Computed values

Formula & System & Theory & Remark & Peak cross-section of the O K-edge absorption (1st of 3 peaks) [Mb] & Peak cross-section of the O K-edge absorption (2nd of 3 peaks) [Mb] & Peak cross-section of the O K-edge absorption (3rd of 3 peaks) [Mb] \\
\hline
low-density amorphous structure of InGaZnO$_{4}$ at 5.24 grams per cubic centimetre & O atom (neighbours Ga at 1.83 Å (which has 4 O), In at 2.15 Å (5 O), In at 2.18 Å (5 O)), defect-free, quenched sample 5, 1 eV broadening, energy scale calibrated to ZnO's measured peak & r²SCAN with half a core hole & not checked against measurements; a learned potential made the glass & 1.16 & 1.00 & 0.79 \\